Computed values

trigonal Co$_{2}$NiSi$_{6}$ (P-3m1, #164) (uniaxial [0001] strain of +1.2%) was studied in MACE-MPA-0 (machine-learned potential), where its ΔE vs. the undeformed cell equals 1.499 meV atom⁻¹ and its tension-positive uniaxial stress equals 2.950 GPa.

tetragonal Ba$_{2}$ZrPbO$_{6}$ (P4/mmm, #123) (biaxial ε$_{∥}$ = +2.4%, (001) plane) was studied in GGA-PBEsol, where its ΔE vs. the undeformed cell equals 15.47 meV atom⁻¹ and its half-trace of the in-plane stress tensor (compression negative) equals 6.526 GPa.

Within GGA-PBEsol, monoclinic Mg$_{2}$Cd$_{2}$SeTe$_{3}$ (Cm, #8) (uniaxial [001] strain of -0.8%) is found to have a ΔE vs. the undeformed cell of 0.260 meV atom⁻¹ and a tension-positive uniaxial stress of -0.283 GPa.

Within MACE-MPA-0 (machine-learned potential), orthorhombic Nb$_{2}$MnSi$_{6}$ (C222, #21) (biaxial ε$_{∥}$ = +2%, (001) plane) is found to have a ΔE vs. the undeformed cell of 9.808 meV atom⁻¹ and a half-trace of the in-plane stress tensor (compression negative) of 5.413 GPa.

zinc-blende gallium(III) nitride (F-43m, #216) (biaxial ε$_{∥}$ = +0.75%, (001) plane) was studied in GFN1-xTB (tight binding), where its ΔE vs. the undeformed cell equals 0.678 meV atom⁻¹ and its half-trace of the in-plane stress tensor (compression negative) equals 1.105 GPa.

Within PET-OMat-S (machine-learned potential), Ga3AlAs4 (I-42m) (+0.5% biaxial strain in the (100) plane) is found to have a ΔE vs. the undeformed cell of 0.367 meV atom⁻¹ and a half-trace of the in-plane stress tensor (compression negative) of 0.501 GPa.

ZrMoN2 (P-6m2) (+1.5% shear strain between [1-100] and [11-20]) was studied in PET-MAD-S 1.6 (machine-learned potential), where its ΔE vs. the undeformed cell equals 0.916 meV atom⁻¹ and its shear stress τ equals 1.870 GPa.

monoclinic Li$_{2}$TaNbO$_{6}$ (C2/m, #12) (uniaxial [100] strain of +2.4%) was studied in PET-OMat-S (machine-learned potential), where its ΔE vs. the undeformed cell equals 3.120 meV atom⁻¹ and its tension-positive uniaxial stress equals 3.291 GPa.

orthorhombic WMoGeSi$_{3}$ (Amm2, #38) (uniaxial [100] strain of +2%) was studied in MACE-MPA-0 (machine-learned potential), where its ΔE vs. the undeformed cell equals 8.319 meV atom⁻¹ and its tension-positive uniaxial stress equals 9.411 GPa.

Within rigid-ion Morse (force field), anatase-type zirconium oxide (uniaxial [001] strain of +3%) is found to have a ΔE vs. the undeformed cell of 7.030 meV atom⁻¹ and a tension-positive uniaxial stress of 5.265 GPa.

trigonal LaYSc$_{2}$O$_{6}$ (P-3m1, #164) (biaxial ε$_{∥}$ = -0.5%, (0001) plane) was studied in MACE-MPA-0 (machine-learned potential), where its ΔE vs. the undeformed cell equals 0.501 meV atom⁻¹ and its half-trace of the in-plane stress tensor (compression negative) equals -1.105 GPa.

Within PBE+D3(BJ), rhombohedral Sb$_{2}$Te$_{3}$ (antimony tritelluride) (R-3m, #166) (biaxial ε$_{∥}$ = -1.5%, (0001) plane) is found to have a ΔE vs. the undeformed cell of 3.283 meV atom⁻¹ and a half-trace of the in-plane stress tensor (compression negative) of -1.129 GPa.